First-principles data

rev-vdW-DF2 gives H2 adsorbed on Si-terminated NiSi2(111) precovered with 15.6 Si per nm² (1.15 nm² cell) a H–H bond length in the adsorbate of 0.75 Å.